Within PBEsol ΔSCF on r2SCAN+rVV10 geometries, a surface Cu atom (bonded to H and 8 Cu, and to Cl of the adsorbate; 0.1 Å above the adsorbate-free surface's top heavy atom) beside reacted HCl (split into Cl (on Cu) and H (on Cu)) on bare Cu(100) (coverage 0.99 per nm²) (remark: other products may be lower) is found to have an E$_{B}$(Cu 2p3/2) (E$_{F}$ = 0, calibrated to one experimental line) of 932.69 eV and a copper 2p3/2 core-electron binding energy shift (ΔCEBE) from the same level in the substrate of -0.12 eV.